First-principles data

- MgRuNiGa in F-43m, neutral Ni on the Ga site, 32-atom host supercell, chemical potentials taken from the elemental phases: hybrid DFT (HSE06) (remark: doubtful: it includes the strain energy of another functional's geometry) formation energy 2.5 eV
- Rh8Al in I4/mmm, neutral interstitial B, in the rhodium-rich limit, using a cell of 27 atoms: MACE-MPA-0 (machine-learned potential) formation energy 0.0 eV